1. ZrTe$_2$ in P6$_3$mc, +1.2% uniaxial strain along [11-20]: r²SCAN+D3(BJ) (remark: doubtful: the cell may not be fully relaxed) d$_{min}$(Zr–first shell) 2.897 Å, distance from Zr to its farthest first-shell neighbor 2.914 Å
2. ZrTa$_2$SnSe$_8$ in P2/m: r²SCAN+rVV10 d$_{min}$(Zr–first shell) 2.676 Å, distance from Zr to its farthest first-shell neighbor 2.688 Å
3. ZrTi2PdNi3P4 in Pm: r2SCAN d$_{min}$(Zr–first shell) 2.603 Å, distance from Zr to its farthest first-shell neighbor 2.928 Å
4. Zr$_2$Ta$_2$C$_3$ in C2/m: r2SCAN d$_{min}$(Zr–first shell) 2.299 Å, distance from Zr to its farthest first-shell neighbor 2.366 Å
5. Zr$_4$HfAlN$_6$ in C2/m: r2SCAN d$_{min}$(Zr–first shell) 2.042 Å, distance from Zr to its farthest first-shell neighbor 2.499 Å
6. Zr$_2$NiS$_4$ in Cm: r2SCAN d$_{min}$(Zr–first shell) 2.534 Å, distance from Zr to its farthest first-shell neighbor 2.914 Å
7. ZrW2MoSe3S5 in Pm: r²SCAN+D3(BJ) d$_{min}$(Zr–first shell) 2.481 Å, distance from Zr to its farthest first-shell neighbor 2.685 Å
8. Zr$_2$TaTe$_6$ in C2/m: r²SCAN+D3(BJ) d$_{min}$(Zr–first shell) 2.883 Å, distance from Zr to its farthest first-shell neighbor 2.896 Å